Calculated properties

Q: What does optB88-vdW//rev-vdW-DF2 give for the decomposition of MoBr4* to MoBr3* + Br* over silicon-terminated Mo3Si(110) with preadsorbed chlorine (7.4 atoms/nm²) (1.35 nm² cell) (remark: the same calculation in rev-vdW-DF2 missed its lab check on clean surfaces' barriers; the layer rearranges into a higher form than its reference, and a lower one may exist; any barrier to entering the layer is left out)?
A: The energy of the transition state relative to the gas-phase reactant is -0.66 eV.

Q: What does r2SCAN+rVV10//rev-vdW-DF2 give for the reaction Co(tmeda)Cl2* → CoCl2* + tmeda* on Si-terminated CoSi2(111) precovered with 5.4 CH3 per nm² (1.49 nm² cell, tmeda: tetramethylethylenediamine) (remark: the same calculation in rev-vdW-DF2 missed its lab check on clean surfaces' barriers; the surface itself rearranges; any barrier to entering the layer is left out; DFT didn't follow the whole path)?
A: The energy of the transition state relative to the gas-phase reactant is -0.94 eV.